## InGaZnO$_4$ (amorphous, low density, 4.75 g/cm³), Zn atom (neighbours O at 1.92, 1.97 and 2.01 Å; nearest metal In at 2.77 Å; 5.1 Å from the defect) at an O vacancy (charge +1; the missing O was bonded to 2 In, 1 Ga and 1 Zn; nearest metals Ga at 1.9 Å, Zn at 2.4 Å, In at 2.7 Å, In at 2.8 Å and Zn at 3.4 Å)
LAK on r2SCAN geometries results
remark: not checked against measurements; a learned potential made the glass; the isotropic part lacks core polarization; this form is never the stable one in HSE06
⁶⁷Zn Fermi contact coupling constant: 243 MHz
smallest-magnitude principal value of the ⁶⁷Zn hyperfine tensor: 231 MHz
principal value of A(⁶⁷Zn) with the second-largest magnitude: 235 MHz
largest-magnitude principal value of the ⁶⁷Zn hyperfine tensor: 265 MHz

## H at an interstitial site in amorphous In-Ga-Zn oxide (In:Ga:Zn = 1:2:1 at. ratio), 171-atom sample no. 4, Fermi level at the conduction band minimum, against ½H2
DFT-r2SCAN results
remark: a learned potential made the glass; not checked against measurements
lowest defect formation energy over all sites, charge state +1: -1.36 eV
formation energy of the charge -1 defect at its most stable site, with only hydrides counted in the -1 state: 0.93 eV